OH-terminated amorphous SiO2 (4.1 OH nm⁻²), reaction O-H* + MoCl5 → O-MoCl4* + HCl at a full inhibitor layer of methanesulfonic acid (bound by MeSO3H + OH* → CH3SO3* + H2O; 3.4 per nm²), less one molecule per cell,, 1.45 nm² cell | r²SCAN+rVV10 (remark: an unconfirmed saddle; one patch of a glass that a learned potential made; the slab has a lower form) | transition-state H–Cl distance (reacting atoms): 1.39 Å | transition-state Mo–O distance (reacting atoms): 2.09 Å | transition-state O–H distance (reacting atoms): 1.53 Å | transition-state Mo–Cl distance (reacting atoms): 2.59 Å